Simulation summary

BiScNa2S4 in P2/m, #10 by MACE-MPA-0 (machine-learned potential) → polycrystalline shear modulus in the Voigt-Reuss-Hill approximation 25.77 GPa, modulus of elasticity (Hill average) 64.61 GPa, Poisson's ratio (Voigt–Reuss–Hill average) 0.254, longitudinal acoustic velocity (polycrystalline average) 4.458 km/s, v_t (polycrystal) 2.562 km/s, Debye temperature (elastic) 299.5 K
Al5N2P3 in R3m by PET-MAD-S 1.6+D3(BJ) (machine-learned potential) → polycrystalline shear modulus in the Voigt-Reuss-Hill approximation 60.36 GPa, modulus of elasticity (Hill average) 153.4 GPa, stiffness matrix element C11 180.8 GPa, stiffness matrix element C12 59.20 GPa, stiffness matrix element C13 68.58 GPa, stiffness matrix element C33 264.9 GPa